When orthorhombic Y-Pd-Pt compound YPdPt [#63] is calculated with r²SCAN, the V/N is 19 Å³/atom.
When 4Hc-TaSe2 is calculated with r2SCAN+rVV10, the size of the spin moment per tantalum atom with spin-orbit interaction included is 0.27 μB and the total spin moment M_spin with spin–orbit coupling (SOC) is 0.54 μB per formula unit.
When tetragonal BaZnPF [#129] is calculated with r²SCAN, the hydrostatic pressure coefficient of the energy gap is -2.3 meV/GPa, the calculated dE_g/d ln V is 0.14 eV, the calculated hydrostatic deformation potential of the lowest direct gap (dE/d ln V) is 0.14 eV and the K is 59.9 GPa.
When SrMg4AgZn2 [R-3m] is calculated with r²SCAN, the small-sphere absorption in water over the 400–700 nm range is 14 μm²/μm³ and the small-sphere absorption in water over the 700–1350 nm range is 3.4 μm²/μm³.
We ran r2SCAN+rVV10 on tetragonal barium gold sulfide BaAu2S2 [#141] and found that its conduction-band density-of-states effective mass is 0.81 m_0, its effective density of states at the conduction band edge at room temperature is 1.8e+19 cm⁻³, its ΔE to next CB is 0.00 eV, its hole effective mass is 0.79 m_0, its m*_DOS,h is 2.0 m_0 and its valence band effective density of states N_v at room temperature is 6.9e+19 cm⁻³.
When Ti2Fe2CoPtAl2 [P-4m2] is calculated with r²SCAN, the PDOS(E_F) of titanium 3d orbitals per eV per atom of Ti is 0.24, the PDOS(E_F) of iron 3d orbitals per eV per atom of Fe is 0.59, the PDOS(E_F) of cobalt 3d orbitals per eV per atom of Co is 0.26, the PDOS(E_F) of platinum 5d orbitals per eV per atom of Pt is 0.20 and the PDOS(E_F) of aluminum 3p orbitals per eV per atom of Al is 0.15.
We ran r2SCAN shifted to the HSE06 gap on orthorhombic cesium protactinium tungsten oxide CsPaWO6 [#74] and found that its long-wavelength limit of the optical refractive index n_∞ is 2.05, its optical dielectric constant is 4.20, its index of refraction at 589 nm is 2.12, its long-wavelength birefringence is 0.019, its Δn at 589 nm is 0.015 and its Abbe's number is 19.
We ran r²SCAN on Ba2Zn3Ge5 [Ibam] and found that its ε_1 at 633 nm is 2.9 and its imaginary relative permittivity (2nk) at 633 nm is 19.
When cubic Nd-Mg-Ni compound NdMgNi4 [#216] is calculated with r²SCAN (remark: metallic, and in good metals electrons carry most of the heat), the K/G is 2.29, the longitudinal sound velocity is 5.08 km s⁻¹, the transverse speed of sound is 2.67 km s⁻¹, the v_m is 2.98 km s⁻¹, the Debye temperature is 364 K and the minimum lattice thermal conductivity is 0.98 W/m·K.
When triclinic C6H4AgN3O3 [#2] is calculated with r2SCAN+rVV10, the ⟨q_Bader⟩(Ag) is 0.69 e, the ⟨q_Bader⟩(C) is 0.94 e, the ⟨q_Bader⟩(O) is -1.23 e, the ⟨q_Bader⟩(N) is -1.29 e and the ⟨q_Bader⟩(H) is 0.31 e.
We ran r²SCAN on trigonal Na-Li-Sn compound Na3Li4Sn2 [#164] and found that its V/N is 22 Å³/atom.
We ran r²SCAN on CoPt3 [Cmmm] and found that its elastic shear modulus is 98.9 GPa, its modulus of elasticity in tension is 262 GPa, its negative ratio of transverse to axial strain is 0.32, its D_calc is 18.4 g/cm³, its K is 245 GPa and its universal anisotropy index (5G_V/G_R + K_V/K_R − 6) is 0.35.